Computed values

Crystal	Space group	Theory	Total-energy difference E − E_Cmc21 [meV atom⁻¹]
α-tin monoxide	P4/nmm, No. 129	rev-vdW-DF2	-118.7